First-principles data

InNiCu<sub>2</sub> in P4/mmm, tetragonal by r²SCAN-L -> formation enthalpy -0.02 eV atom⁻¹
Ag<sub>4</sub>SiGeTe<sub>6</sub> in Cm, monoclinic by DFT (LDA) (remark: doubtful: it includes the strain energy of another functional's geometry) -> formation enthalpy 0.08 eV atom⁻¹
Ta<sub>2</sub>Se<sub>5</sub> in Cmmm, orthorhombic by DFT-PBEsol -> formation enthalpy -0.36 eV atom⁻¹
CuRh<sub>2</sub>W in I4/mmm, tetragonal by r²SCAN+rVV10 -> formation enthalpy -0.16 eV atom⁻¹
InBa<sub>2</sub> in I4/mcm, tetragonal by DFT (LDA) -> formation enthalpy -0.29 eV atom⁻¹
Ti<sub>3</sub>TaC<sub>2</sub>N<sub>2</sub> in P4/mmm, tetragonal by rev-vdW-DF2 (remark: doubtful: it includes the strain energy of another functional's geometry) -> formation enthalpy -1.45 eV atom⁻¹
PtIrSi<sub>2</sub> in Pmn2<sub>1</sub>, orthorhombic by DFT-r2SCAN -> formation enthalpy -0.77 eV atom⁻¹
Zn<sub>4</sub>TeS<sub>3</sub> in Pm, monoclinic by DFT-r2SCAN (remark: doubtful: it includes the strain energy of another functional's geometry) -> formation enthalpy -0.78 eV atom⁻¹
AuPt in Pmmn, orthorhombic by DFT-r2SCAN -> formation enthalpy 0.05 eV atom⁻¹
Au<sub>2</sub>Rb<sub>4</sub>HCl in P2/m, monoclinic by DFT-HSE06 -> formation enthalpy -0.64 eV atom⁻¹
Pt<sub>3</sub>Mo in P4/mmm, tetragonal by PET-MAD-S 1.6 (machine-learned potential) -> formation enthalpy -0.25 eV atom⁻¹
CuAsSe in P-3m1, trigonal by DFT (LDA) -> formation enthalpy -0.05 eV atom⁻¹
ZnBeTe<sub>2</sub> in P-4m2, tetragonal by rev-vdW-DF2 (remark: doubtful: it includes the strain energy of another functional's geometry) -> formation enthalpy -0.38 eV atom⁻¹
HfTi3CN in Amm2 by SOGGA -> formation enthalpy -1.07 eV atom⁻¹
InZn<sub>2</sub>Zr<sub>3</sub> in P4/mmm, tetragonal by DFT-PBEsol -> formation enthalpy -0.32 eV atom⁻¹
BiBa<sub>2</sub>KO<sub>5</sub> in Immm, orthorhombic by DFT-PBEsol -> formation enthalpy -1.94 eV atom⁻¹